Computed values

[r²SCAN] CuAl₂ intermetallic (space group I4/mcm), niobium substitutional on aluminum (Nb(Al)) (remark: not checked against measurements): relative formation energy of Nb (most stable site = 0) under extreme Cu-rich conditions, at which a native defect forms at no energy cost = 0.00 eV, relative formation energy of Nb (most stable site = 0) under extreme Al-rich conditions, at which a native defect forms at no energy cost = 0.00 eV, ΔE_f relative to the most stable Nb site (midpoint chemical potentials) = 0.00 eV